DFT results

## YF₃(010) surface, reaction Y* + 3 F* + 2 HCOOH(g) → Y vacancy + YF(HCOO)2(g) + 2 HF(g) at a top Y atom (originally bonded to 8 F), 1.66 nm² cell
rev-vdW-DF2//r2SCAN+rVV10 results
remark: r2SCAN+rVV10 missed its lab check on which materials etch
overall reaction energy, normalised to the number of atoms removed: 5.12 eV

## Ba₄Ti₃O₁₀ (Ruddlesden-Popper), stress-free, space group Fmm2, the ideal Ruddlesden-Popper cell's axes a ≤ b
r2SCAN+rVV10 results
a-axis lattice constant: 4.015 angstrom
b lattice parameter: 4.015 angstrom
lattice constant c: 29.118 angstrom
V/Z: 234.68 Å³

## beta-Ga2O3 in C2/m, Fe on Ga's site next to Li on Ga's site, charge +1, spin 3, on the Ga site with 4 O at a mean 1.84 Å and the Ga site with 6 O at a mean 2.00 Å, about C1 symmetry, nucleus: O with 1 Fe at 1.71 Å, 1 Li at 1.96 Å and 1 Ga at 2.04 Å, 1.71 Å from the atom with the most spin
HSE06 results
isotropic part of the ¹⁷O hyperfine tensor: -5.26 MHz
anisotropic part b of the ¹⁷O hyperfine interaction (A∥ = a_iso + 2b): 7.50 MHz
C_Q(¹⁷O): -7.14 MHz
nuclear quadrupole coupling asymmetry η: 0.38
integrated spin magnetization in the atom's Voronoi volume: 0.096 electrons
atomic s spin population ρ_s (PAW sphere): 0.004 electrons

## Ir in No. 225, Mo_Ir at the 60° 1/2⟨110⟩ dislocation, Burgers vector 1/2⟨110⟩, line along ⟨110⟩, glide plane (111), one defect per 8.1 Å of line
PBEsol results
remark: the same calculation in r2SCAN missed its lab check in other metals
E_b to the dislocation, positive if attractive: 0.38 eV

## tetragonal perovskite PbTiO₃, Ar interstitial defect
HSE06 results
remark: the guest may have taken a host atom's site; this charge state isn't settled
minimum Ar–Ti interatomic distance in charge state +4: 2.53 angstrom
minimum Ar–O interatomic distance in charge state +2: 2.52 angstrom
minimum Ar–O interatomic distance in charge state 0: 2.49 angstrom

## hydroxylated α-Al₂O₃ (0001) facet with bridge-bonded OH at a surface concentration of 15.3/nm², C atom (in C6H14AlO2; bonded to H, O and 2 C; one of 2 alike) of the adsorbed product of the step O-H* + Al(OiPr)3 → O-Al(OiPr)2* + iPrOH, coverage 0.73 per nm²
r2SCAN ΔSCF on r2SCAN+rVV10 geometries results
remark: not checked against measurements; the product may have lower forms
core-level C 1s binding-energy shift (relative to C bonded to H, O and 2 C in gaseous Al(OiPr)3): -1.74 eV
initial-state part of the C 1s shift (relative to C bonded to H, O and 2 C in gaseous Al(OiPr)3): -0.94 eV
final-state (screening) part of the C 1s shift (relative to C bonded to H, O and 2 C in gaseous Al(OiPr)3): -0.80 eV

## lone fluorine adatom on monolayer WS₂
HSE06+D3(BJ)//r2SCAN+rVV10 results
remark: not checked against measurements
adsorption energy referenced to the isolated gas-phase atom (negative if bound): -1.051 eV

## bare Cu(110), ordered monolayer of the carboxylic acid C13H26O2 (R-COOH → RCOO* + ½ H2, R = dodecyl), 4.46 molecules per nm², 2 per cell
rev-vdW-DF2 results
no. of gauche bonds in tails: 0 per cell
average number of bonds to the surface: 2 per molecule
mean molecule–substrate oxygen–copper bond distance: 1.94 angstrom